Simulation summary

| formula | system | functional | remark | integrated IR absorption intensity per cell, polarised along the surface normal [km/mol] |
|---|---|---|---|---|
| alpha-cristobalite SiO2 (101) surface carrying 4.9 × 10¹⁴ single silanols/cm² | band of the symmetric C-H stretch of CH2 bonded to two C (mixed with the C-H stretch of CH2 bonded to two C; the lower in wavenumber of 2 such; one mode per cell) at the reacting site after the step O-H* + Ir(EtCp)(cod) → O-Ir(cod)* + EtCpH (cod = 1,5-cyclooctadiene), 1.6 nm² surface cell | rev-vdW-DF2 | not checked against measurements; the product may have lower forms | 22 |